Calculated properties

wurtzite AlN in P63mc, Hg on Al's site, charge +1, spin 1, about Cs symmetry, nucleus: N with 3 Al at 1.85 to 1.90 Å and 1 Hg at 2.11 Å, 3.52 Å from the atom with the most spin, mean of 2 alike by r2SCAN on HSE06 geometries → e²Qq/h (¹⁴N) 2.90 MHz, Voronoi spin population of the atom 0.171 electrons